Computed values

With r²SCAN+U, we obtain for Mn3O(SeO3)3 [C2/m] a fractional change in magnetic moment per fractional change in volume of 0.11 and a bulk modulus of 40.1 GPa. Calculations on MgPd6As2 [C2/m] with r2SCAN meta-GGA yield an intensity reflection coefficient at 450 nm of 49 %, an intensity reflection coefficient at 550 nm of 56 %, an intensity reflection coefficient at 633 nm of 60 % and an intensity reflection coefficient at 650 nm of 61 %.